Calculated properties

tetragonal La2MnZnN (lanthanum manganese zinc nitride) (P4/mmm), neutral V_N, periodic cell with 30 atoms by PBEsol+DMFT => maximum PM-phase persistent d-shell moment 3.784 Bohr magnetons, maximum instantaneous local moment of a d shell 3.901 Bohr magnetons
orthorhombic SnSiO4(010) slab (Cmmm), 9.7 Å thick film by HSE06@PBE => electron affinity χ 5.10 eV